Simulation summary

Calculations on a free-standing (011) film of 8 cation layers cut from monoclinic (P21/c) ZrO2 (with 4 H2O taken up on each face per 38 Å² cell) with LDA on r2SCAN+rVV10 geometries (remark: not checked against measurements; some molecules are loosely bound and turn easily; sensitive to the arrangement of H) yield a magnitude of the vacuum-level offset between the two faces of 0.01 eV.
With PBEsol on r2SCAN+rVV10 geometries, we obtain for a slab model of the monoclinic HfO2 (001) surface (P21/c, free-standing, 6 cation layers) (with 3 H2O taken up on each face per 26 Å² cell) (remark: not checked against measurements; some molecules are loosely bound and turn easily; sensitive to the arrangement of H) a magnitude of the vacuum-level offset between the two faces of 0.00 eV.